First-principles data

Task: estimate the r2SCAN meta-GGA result for tetragonal IrZr2 [I4/mcm] (wavelength: 633, thickness: 10).
Answer: smallest principal value of ħω_p 3.77 eV, median-to-maximum ratio of the plasma frequencies along the three principal axes 1, R(633 nm) 57 %, −ε_1/ε_2 at 633 nm 0.02, lightness in CIE L*a*b* colour space 79 and a* value 0.00

Task: estimate the r²SCAN with spin-orbit coupling, by independent particles and with the shift to HSE06's gap, where absorption reaches 1 per μm result for trigonal AsCa4Cl5 [P-3m1] (gap: HSE06, wavelength: 589, thickness: 500).
Answer: optical absorption edge (taken at α = 1 μm⁻¹, SOC included) 3.03 eV

Task: estimate the r2SCAN meta-GGA result for orthorhombic Ag2Al [Pnma].
Answer: magnetic moment 0.00 Bohr magnetons per atom

Q: What does GGA-PBEsol give for Sc2CuGa [Fm-3m]?
A: The ΔH_f is -0.48 eV/atom.

Task: estimate the r2SCAN meta-GGA result for rhombohedral Sb3Sn2Te2 [R-3m].
Answer: volume per atom 30.7 Å³/atom

Task: estimate the HSE06 hybrid DFT result for monoclinic BeBrCl [C2/m].
Answer: calculated electronic band gap 6.97 eV

Task: estimate the r²SCAN, of the electrons alone, at long wavelengths result for perovskite potassium magnesium fluoride.
Answer: Δn 0.000 and optical index n 1.426
Measurements on KMgF3 (Pm-3m) find a refractive index of 1.404 (at 632.8 nm).

Q: What does r2SCAN meta-GGA give for rhombohedral AlBC2 [R-3m]?
A: The volume per atom is 8.8 Å³/atom.

Task: estimate the r2SCAN meta-GGA result for cubic AlCu2Li [Fm-3m].
Answer: ΔH_f -0.21 eV/atom

Q: What does r²SCAN+rVV10 give for rhombohedral BrOTl [R-3m]?
A: The hole effective mass in the heaviest direction is 35.913 m_e, the VB1–VB2 splitting at the VBM is 0.00 eV and the mean conduction-band effective mass parallel to the layers is 0.17 m_e.

Q: What does GW (G₀W₀@r²SCAN) give for LaGaTeO6 [P312] (start: r²SCAN)?
A: The calculated electronic band gap is 5.96 eV.

Q: What does HSE06 hybrid DFT give for tetragonal F6Rb3Y [I4/mmm]?
A: The calculated smallest valence-to-conduction band separation at the same k-point is 7.04 eV, the crystal density is 3.13 g cm⁻³ and the energy above the lowest-energy combination of other phases is 90 meV atom⁻¹.

Q: What does DD-r²SCANH give for rhombohedral Be4NaP3 [R-3m]?
A: The offset of the lowest direct gap above the band gap computed with DD-r²SCANH is 1.37 eV.

Q: What does r²SCAN+rVV10 give for tetragonal CaOs2Si2 [I4/mmm]?
A: The volume per atom is 16.8 Å³/atom.

Q: What does r²SCAN+rVV10 give for K2ThI6 [P-31m]?
A: The crystal density is 4.13 g cm⁻³, the energy above the lowest-energy combination of other phases is 38 meV atom⁻¹ and the cohesive energy is 3.40 eV/atom.

Q: What does GGA-PBE give for cubic NiRhSc2 [Fm-3m]?
A: The magnetic moment is 0.00 Bohr magnetons per atom.

Q: What does r²SCAN+rVV10, from the optical spectrum give for CaHf2Se4 [P2/m]?
A: The plasma frequency of the conduction electrons is 4.02 eV.

Q: What does r²SCAN, for the best-conducting or the mean polarisation give for tetragonal CsCu2S2 [I4/mmm] (wavelength: 1400, thickness: 10)?
A: The lowest plasmon energy for the most conductive or the average polarisation is 1.26 eV.

Q: What does r2SCAN meta-GGA give for orthorhombic BMn2Mo [Cmcm]?
A: The maximum on-site magnetic moment is 2.40 μB, the saturation magnetic polarisation J_s is 0.00 T, the magnitude of the spin polarisation P at the Fermi energy is 0.0 % and the lowest energy among non-FM spin configurations, referenced to FM is -59 meV per magnetic atom.

Q: What does r2SCAN meta-GGA give for praseodymium stannate pyrochlore (remark: 4f moments left out)?
A: The magnetic moment is 0.00 Bohr magnetons per atom.

Task: estimate the r2SCAN meta-GGA result for hexagonal BaIn2Pd3 [P6mm].
Answer: magnetic moment 0.00 Bohr magnetons per atom

Q: What does r²SCAN+rVV10 give for monoclinic ordered In0.5Ga1.5O3 [Cm]?
A: The ΔH_f is -2.06 eV/atom.

Q: What does r²SCAN+rVV10, for the best-conducting or the mean polarisation give for tetragonal Ba3BiIn9Te2 [I4/mmm]?
A: The lowest plasmon energy for the most conductive or the average polarisation is 10.60 eV.

Q: What does DD-r²SCANH with spin-orbit coupling give for monoclinic BaO11Ta2V2 [Cm]?
A: The offset of the lowest direct gap above the band gap computed with DD-r²SCANH is 0.00 eV.